formula	symmetry	system	method	remark	result
TiIr3	P63/mmc	Mo substituting for Ti, 1 in 6	AM05	doubtful: it includes the strain energy of another functional's geometry	substitutional energy 0.70 eV
AlZnCuPd	P4mm, No. 99	lithium dopant on a zinc site (LiZn), 1 in 8	MACE-MPA-0 (machine-learned potential)	-	substitutional energy -0.26 eV
CrNi14Ga	P4/mmm	-	DFT (r2SCAN)	-	density of electronic states g(E) within roughly 0.4 eV on either side of the Fermi level 1.110 states/eV per atom; spin polarization ratio near the Fermi energy -44.15 %; highest spin magnetic moment among all atomic sites 2.717 μB
scandium monosilicide	Pnma, No. 62	gallium dopant on a silicon site (GaSi), 1 in 16	DFT (r2SCAN)	-	density of electronic states g(E) within roughly 0.4 eV on either side of the Fermi level 0.485 states/eV per atom